Sr2CuIn8 [P4/mmm] by DFT (r2SCAN) => reflectance (450 nm) 75 %, reflectance (550 nm) 78 %, reflectance (633 nm) 79 %, reflectance (650 nm) 79 %
C12H10N2O [Pc] by r2SCAN+rVV10 => elastic constant (C46) -0.7 GPa